DFT results

[LAK on r2SCAN geometries] Ga-Zn-O in the amorphous phase (Ga:Zn at. ratio 5:1), O atom (bonded to 2 Ga; 3.97 Å from the defect) at an O vacancy (charge 0; the missing O was bonded to 3 Ga; nearest metals Ga at 1.5 Å, Ga at 1.6 Å, Ga at 2.8 Å, Ga at 3.1 Å and Ga at 3.7 Å) (remark: such values missed their lab check; a learned potential made the glass): ¹⁷O quadrupole coupling C_Q (eQV_zz/h) = 5.34 MHz
[DFT (r2SCAN)] amorphous InGaZnO_x (In/Ga/Zn molar ratio 2/3/1), O atom (bonded to 2 In, 1 Ga and 1 Zn; to 1 In, 1 Ga and 1 Zn without the defect; 2.62 Å from the defect) at interstitial H (charge -1; as H on metal; nearest metals In at 1.9 Å, In at 2.0 Å, Ga at 3.0 Å, Ga at 3.2 Å and In at 3.4 Å) (remark: such values missed their lab check; a learned potential made the glass; the structure isn't a minimum in HSE06; usually not the lowest form at this charge): ¹⁷O quadrupole coupling C_Q (eQV_zz/h) = 3.04 MHz, asymmetry parameter η of the electric field gradient tensor = 0.86
[LAK on r2SCAN geometries] amorphous InGaZnO_x (In/Ga/Zn molar ratio 3/1/1), O atom (bonded to 2 In and 1 Zn; 3.50 Å from the defect) at an O vacancy (charge +2; the missing O was bonded to 2 In, 1 Ga and 1 Zn; nearest metals Zn at 2.3 Å, In at 2.5 Å, In at 2.7 Å, Ga at 2.9 Å and In at 3.1 Å) (remark: such values missed their lab check; a learned potential made the glass; the sign means little, as η is near 1): ¹⁷O quadrupole coupling C_Q (eQV_zz/h) = -3.14 MHz
[HSE06 on r2SCAN geometries] In-Zn-O in the amorphous phase (In:Zn at. ratio 1:5), O atom (of a hydroxyl; neighbours Zn at 1.93 Å (which has 4 O), Zn at 1.97 Å (4 O); H at 0.982 Å; 0.98 Å from the defect) at interstitial H (charge +1; as a hydroxyl; nearest metals Zn at 2.4 Å, Zn at 2.6 Å, Zn at 2.6 Å, Zn at 2.8 Å and Zn at 2.9 Å) (remark: such values missed their lab check; a learned potential made the glass; includes a lasting rearrangement of the glass; the sign means little, as η is near 1): ¹⁷O quadrupole coupling C_Q (eQV_zz/h) = 5.86 MHz, asymmetry parameter η of the electric field gradient tensor = 0.88
[DFT (r2SCAN)] Ga2O3 with an amorphous structure, O atom (bonded to 3 Ga; 3.61 Å from the defect) (the higher in coupling of 2 such) at interstitial H (charge -1; as a hydroxyl; nearest metals Ga at 2.3 Å, Ga at 2.5 Å, Ga at 2.7 Å, Ga at 2.8 Å and Ga at 3.0 Å) (remark: such values missed their lab check; a learned potential made the glass; metals trap two of the electrons; includes a lasting rearrangement of the glass): ¹⁷O quadrupole coupling C_Q (eQV_zz/h) = 5.68 MHz, asymmetry parameter η of the electric field gradient tensor = 0.35
[DFT (r2SCAN)] amorphous InGaZnO_x (In/Ga/Zn molar ratio 10/1/1), O atom (neighbours Ga at 1.85 Å (which has 4 O), Zn at 1.96 Å (4 O), In at 2.17 Å (6 O), In at 2.43 Å (4 O); 3.01 Å from the defect) at an O vacancy with one H 2.5 Å away (charge -1; as H on metal; the missing O was bonded to 3 In and 1 Ga; the metals nearest to the vacant site are Ga at 1.6 Å, In at 2.1 Å, In at 2.2 Å, In at 2.4 Å and In at 3.6 Å) (remark: such values missed their lab check; a learned potential made the glass; the structure isn't a minimum in HSE06; metals trap two of the electrons, and in HSE06 such forms are almost never as stable as charge +1): ¹⁷O quadrupole coupling C_Q (eQV_zz/h) = 2.13 MHz, asymmetry parameter η of the electric field gradient tensor = 0.34
[LAK on r2SCAN geometries] Ga-Zn-O in the amorphous phase (Ga:Zn at. ratio 1:5), O atom (bonded to 2 Ga and 2 Zn; 2.97 Å from the defect) at an O vacancy (charge 0; the missing O was bonded to 2 Ga and 1 Zn; nearest metals Ga at 1.5 Å, Ga at 1.5 Å, Zn at 2.1 Å, Zn at 3.0 Å and Zn at 3.4 Å) (remark: such values missed their lab check; a learned potential made the glass; the sign means little, as η is near 1): ¹⁷O quadrupole coupling C_Q (eQV_zz/h) = -2.61 MHz
[DFT (r2SCAN)] Ga-Zn-O in the amorphous phase (Ga:Zn at. ratio 1:1), O atom (bonded to 2 Ga and 2 Zn; 3.38 Å from the defect) at an O vacancy (charge 0; the missing O was bonded to 1 Ga and 2 Zn; nearest metals Ga at 1.5 Å, Zn at 1.8 Å, Zn at 2.1 Å, Ga at 2.8 Å and Ga at 3.3 Å) (remark: such values missed their lab check; a learned potential made the glass): ¹⁷O quadrupole coupling C_Q (eQV_zz/h) = -4.17 MHz, asymmetry parameter η of the electric field gradient tensor = 0.50